First-principles data

compound & space group & system & functional & remark & result \\
\hline
initial complex formed between HfCl4 and SiF2 in the gas phase en route to the insertion product Hf(SiClF2)Cl3 & - & S = 0 & PBE0-D3(BJ)//ωB97X-D3(BJ) & not checked against measurements & ΔH_298 with respect to the isolated reactants -37.6 kJ mol⁻¹ \\
the gas-phase reaction V(iBu)4 → V(iBu)3 + iBu & - & - & PBE0-D3(BJ) & - & BDE at 298 K 177.9 kJ mol⁻¹; ΔrS(298 K, 1 bar) 195 J/(mol K) \\
hydroxylated m-HfO2(-111) with terminal and bridging OH coverages of 2.3 and 2.3 nm⁻² & - & O atom (bonded to H and C; donating an H bond to O) of intact adsorbed acetic acid, surface coverage 0.76 nm⁻² & HSE06 ΔSCF on r2SCAN+rVV10 geometries & its lab check passed, but had no case like this; at best metastable, as a reacted form is lower & O 1s core ionization energy (relative to the vacuum level of the surface with no adsorbate, calibrated using one experimental peak) 538.26 eV; ΔE_B(O 1s) relative to the substrate line 3.06 eV \\
Cl_O in amorphous In-Ga-Zn-O (In:Ga:Zn = 4:2:3) & - & O position with first-shell In at 2.05, 2.10, 2.11 Å in the undefected host, E_F at the CB minimum, (1/2)Cl2 and (1/2)O2 as energy references & DD-PBE0 & a learned potential made the glass; not checked against measurements; one site in one model; includes a lasting rearrangement of the glass & defect formation energy, q = -1 3.00 eV \\
gas-phase dissociation MgMe(OH)⁺ → Mg(OH)⁺ + CH3 & - & - & ωB97M-V//ωB97X-D3(BJ) & not checked against measurements & dissociation energy D_0 1.13 eV \\
bare CoSi2(111), ending in a Si-Co-Si trilayer & - & surface Si atom (bonded to 3 Co and 2 Si, and to Al of the adsorbate; level with the adsorbate-free surface's top heavy atom; one of 2 alike) beside reacted AlMe2Cl (split into CH3AlCl (on Co and Si) and CH3 (on Si)), coverage 0.91 per nm² & RPBE ΔSCF on r2SCAN+rVV10 geometries & its lab check passed, but had no case like this; other products may be lower & Si 2p3/2 binding energy (referenced to the Fermi level, calibrated to one measured line) 98.79 eV; ΔE_B(Si 2p3/2) relative to the substrate line -0.71 eV \\
InGaZnO4 & P2/m & Al on Ga's site next to a vacancy of O, with its cations ordered, on the O site with 2 Ga + 2 Zn neighbours at a mean 1.99 Å, net spin 1 μB at charge +1 and 0 μB at charge 0, in a metastable form at charge +1 & DD-r2SCAN & one charge is never the lowest (negative U); the pair isn't bound at some charges; such values missed their lab check & free-to-bound emission linewidth at 0 K (hole capture in charge state 0) 0.47 eV \\
gaseous MoH(CO)2 & - & name: dicarbonylhydridomolybdenum & ωB97M-V//ωB97X-D3(BJ) & not checked against measurements; a ground state's spin is unsure & adiabatic IP 7.27 eV; adiabatic electron affinity 1.52 eV; anion vertical detachment energy 2.52 eV \\
gaseous Zn2Cl4, the dimer of ZnCl2 & - & from the crystal with space group P42/nmc, 2 formula units per primitive cell & rev-vdW-DF2 & - & net dipole moment 0.00 D; lowest normal-mode frequency (harmonic) 25 cm^-1 \\
polar orthorhombic (Pca21) Hf0.5Zr0.5O2 with Al on 3.12% of the cation sites, Sc on 3.12% of the cation sites and compensating vacancies on 1.56% of the O sites & - & stress-free, one quasi-random Hf15Zr15AlScO63 cell, single domain, axis 1 the long one and 3 along the polarization as counted from fluorite & DFT-HSE06 & not checked against measurements & stiffness coefficient C44 85 GPa; stiffness coefficient C55 68 GPa; stiffness coefficient C66 112 GPa \\
Mo(110), with half a layer of O in threefold hollows (2×1) & - & surface Mo atom (bonded to O and 10 Mo, and to Zn of the adsorbate; 1.2 Å below the adsorbate-free surface's top heavy atom) beside intact adsorbed ZnEt2, coverage 0.89 per nm² & r2SCAN on r2SCAN+rVV10 geometries & at best metastable, as a reacted form is lower & Mo Bader charge (ground state) 0.31 e; Bader charge on Mo in the core-hole state, including the charge of the hole -0.14 e \\
γ-InSe & R3m, #160 & Mo_i & r2SCAN+rVV10 & the spin is unsure; a lower state may be missing & number of singly occupied orbitals in the +3 charge state 3; number of singly occupied orbitals in the +2 charge state 4; number of singly occupied orbitals in the +1 charge state 5 \\
zinc-blende-type ZnO alloyed with Ca at a cation fraction of 33.3% & - & zero stress, one Zn32Ca16O48 special quasirandom structure (SQS) & DFT-r2SCAN & not checked against measurements & cell parameter a 4.748 Å \\
Si0.5Ge0.5(100)-(2×1), with one H on each dimer atom & - & reaction SiH4 → SiH3* + H* (opening one of the surface's Si-Ge bonds), 1.22 nm² cell & HSE06-D3(BJ)//r2SCAN+rVV10 & not checked against measurements; one random arrangement of the alloy & ΔE_r for forming the adsorbed products from the non-interacting reactants -0.36 eV \\
3C-SiC & - & Na_C & r2SCAN with HSE06 band edges & - & highest thermodynamically stable charge state 3 e; minimum stable charge q_min 0.00 e \\
CaBe2Ge2-type LaPt2Ge2 & - & relaxed using the r2SCAN functional & LAK & - & ρ₀λ product along a (constant mean free path approximation) 10.4 ×10⁻¹⁶ Ω m²; ρ₀λ product along c (constant mean free path approximation) 53.1 ×10⁻¹⁶ Ω m²; constant-mean-free-path ρλ (harmonic mean over the three principal axes) 14.2 ×10⁻¹⁶ Ω m² \\
LiTaO3 & R3c, #161 & LiNbO3 structure, strained along the (11-20) normal, in-plane lattice vectors fixed & RPBE & - & true tensile stress at 1.2% strain 2.26 GPa; true tensile stress at 3% strain 5.17 GPa; true tensile stress at 4.5% strain 6.83 GPa; true tensile stress at 6% strain 7.42 GPa; true tensile stress at 6.8% strain 7.49 GPa; true tensile stress at 7.5% strain 7.38 GPa \\
8-formula-unit perovskite SrTiO3 cell containing 2 N in place of O and 1 vacant O site & - & lowest-energy configuration found, zero stress, space group Pm, pseudocubic axes a ≤ b ≤ c, single-domain response at 0 K and constant strain & r2SCAN+rVV10 with PBEsol's Born charges and ε∞ & this method missed its lab check; functionals disagree on whether it's polar; the cell is polar, so this may be a frozen ferroelectric's response; omits the quantum motion that keeps real SrTiO3 non-polar & average static dielectric constant 187; zero-frequency relative permittivity along a 162; static permittivity in the b direction 271; ε_c(0) 128 \\
Cu & Fm-3m, #225 & substitutional Si-F pair (both on Cu sites), supercell size 108 sites, actual separation 4.34 Å, lattice-site separation 4.37 Å, 1 shared neighboring host atom & DFT-r2SCAN & - & relaxation volume change ΔV_rel on pairing -0.2 Å^3; maximum host-atom displacement 0.07 Å; net Bader charge of silicon 0.12 e; minimum Si-Cu distance 2.49 Å; distance of the silicon atom from its nominal lattice position 0.01 Å; net Bader charge of fluorine -0.75 e \\
gaseous Ir(EtCp)(C2H4)2 & - & name: (ethylcyclopentadienyl)bis(ethylene)iridium & PBE0-D3(BJ)//ωB97X-D3(BJ) & not checked against measurements & first vertical ionization energy 7.30 eV; adiabatic IP 6.82 eV \\
6.25 cat.% Y-doped tetragonal ZrO2 (P42/nmc) with 1.56% compensating plus 3.12% uncompensated vacancies on the O sites & - & zero stress, one Zr30Y2O61 special quasirandom structure (SQS) & DFT-HSE06 & not checked against measurements & direction-averaged optical permittivity 5.02 \\
vacuum-separated ZrO2 (010) slab containing 2 cation layers and constructed from the monoclinic structure (space group P21/c) & - & unpassivated & HSE06 on r2SCAN+rVV10 geometries & not checked against measurements; it may have no barrier to the lower form; only metastable; the k-mesh can miss a band edge & depth of the valence band maximum below the higher of the two surface vacuum levels 8.13 eV; ionization energy (IE) on the side with the lower vacuum energy 8.12 eV; E_EA on the high-vacuum-level side of the film 3.44 eV; E_EA on the low-vacuum-level side of the slab 3.43 eV; computed band gap (counting any surface states) 4.69 eV \\
fragmentation of surface-bound SiClN(CH3)2 into N(CH3)2 and SiCl adsorbates on ZrSi2(021) (Si as the terminating layer, unit cell edges c < a < b) & - & - & r2SCAN+rVV10//rev-vdW-DF2 & not checked against measurements & ΔE of reaction with adsorbates at infinite separation -0.83 eV \\
elementary step CNH2* → NH2* + C* on CoAl(110) with mixed Al/Co termination & - & - & rev-vdW-DF2 & - & C-N bond length in the transition state (breaking bond) 2.27 Å; imaginary frequency of the transition state (magnitude, rigid slab) 186 cm^-1; net Bader charge of the adsorbate at the transition state -1.50 e; ZPE(TS) − ZPE(reactant state) -0.08 eV \\